Calculated properties

At the DFT (PBEsol) level, cesium rubidium telluride (Cs3RbTe4) (Pm) (remark: doubtful) shows an average electronic part of the relative permittivity of 6.173 and an orientationally averaged refractive index in the long-wavelength limit of 2.485. According to r²SCAN+D3(BJ)-ATM, BaBeGeO4 (Cm) has an average electronic part of the relative permittivity of 2.999 and an orientationally averaged refractive index in the long-wavelength limit of 1.732. According to DFT (PBEsol), cesium lead thallium chloride (CsPbTlCl6) (P312) (-1% biaxial strain in the (11-20) plane) has an average electronic part of the relative permittivity of 3.090 and an orientationally averaged refractive index in the long-wavelength limit of 1.758. At the DFT (r2SCAN) level, AuInTe2 (P1) (remark: doubtful) shows an average electronic part of the relative permittivity of 9.886 and an orientationally averaged refractive index in the long-wavelength limit of 3.144. In the lab, AuInTe2 (chalcopyrite, I-42d) shows a refractive index of 3.3 (film, at 650 nm). At the GAM level, H4SnNBr3 (R3) (remark: doubtful) shows an average electronic part of the relative permittivity of 3.568 and an orientationally averaged refractive index in the long-wavelength limit of 1.889. According to EV93, rubidium scandium telluride (RbScTe2) (P6_3/mmc) (+0.8% biaxial strain in the (0001) plane) has an average electronic part of the relative permittivity of 7.178 and an orientationally averaged refractive index in the long-wavelength limit of 2.679. At the r²SCAN+D3(BJ)-ATM level, NaBaCaAgBr6 (R3) shows an average electronic part of the relative permittivity of 3.137, an orientationally averaged refractive index in the long-wavelength limit of 1.771 and a birefringence n∥ − n⊥ relative to the optic axis of -0.003. According to DFT (PBEsol), SrCuAgSnSSe3 (P1) (remark: doubtful) has an average electronic part of the relative permittivity of 10.43 and an orientationally averaged refractive index in the long-wavelength limit of 3.230. At the r²SCAN+D3(BJ)-ATM level, hexagonal beta-CuCNS (+1% biaxial strain in the (10-10) plane, other dimensions held) shows an average electronic part of the relative permittivity of 4.521 and an orientationally averaged refractive index in the long-wavelength limit of 2.126. At the DFT (r2SCAN) level, bismuth oxysulfide (Pnnm) (at 8 GPa) shows an average electronic part of the relative permittivity of 9.744 and an orientationally averaged refractive index in the long-wavelength limit of 3.122. According to DFT (PBEsol), TlGaCl2F4 (C2/m) (remark: doubtful) has an average electronic part of the relative permittivity of 3.481 and an orientationally averaged refractive index in the long-wavelength limit of 1.866. At the GAM level, CaCdAsH (P63mc) (+0.5% uniaxial strain along [11-20]) (remark: doubtful) shows an average electronic part of the relative permittivity of 9.261 and an orientationally averaged refractive index in the long-wavelength limit of 3.043. At the r²SCAN+D4 level, cadmium magnesium oxide (CdMg4O5) (I-4m2) (+6.75% shear strain between [001] and [100]) shows an average electronic part of the relative permittivity of 3.265 and an orientationally averaged refractive index in the long-wavelength limit of 1.807. According to DFT (r2SCAN), Rb5KSOTe (P4mm) (remark: doubtful) has an average electronic part of the relative permittivity of 2.964 and an orientationally averaged refractive index in the long-wavelength limit of 1.722. According to DFT (r2SCAN), calcium polonide (Fm-3m) has an average electronic part of the relative permittivity of 6.795, an orientationally averaged refractive index in the long-wavelength limit of 2.607 and a birefringence n∥ − n⊥ relative to the optic axis of 0.000. At the DFT (PBEsol) level, strontium gallium aluminum telluride (SrGaAlTe4) (P4/nbm) (on the lattice of BaGaAlTe4) (remark: doubtful) shows an average electronic part of the relative permittivity of 8.275 and an orientationally averaged refractive index in the long-wavelength limit of 2.877.